Calculated properties

monoclinic NbMo₂CrN₄ in P2/m, uniaxially strained by +0.75% along [100] / PET-OMat-S (machine-learned potential) / E_strain: 0.630 meV atom⁻¹ / uniaxial stress (tension positive): 2.694 GPa
monoclinic Mg₃MnO₄ in C2/m, +1.5% [001] uniaxial strain, lateral dimensions fixed / PET-OMat-S (machine-learned potential) / E_strain: 2.014 meV atom⁻¹ / uniaxial stress (tension positive): 4.184 GPa
ZnSiN2 in P3m1, +2.4% biaxial strain in the (0001) plane / DFT (PBEsol) / E_strain: 14.24 meV atom⁻¹ / mean in-plane stress σ∥ (positive = tensile): 8.908 GPa
NiCu4 in R-3m, -1.2% uniaxial strain along [0001] / MEAM (force field) / E_strain: 1.200 meV atom⁻¹ / uniaxial stress (tension positive): -2.750 GPa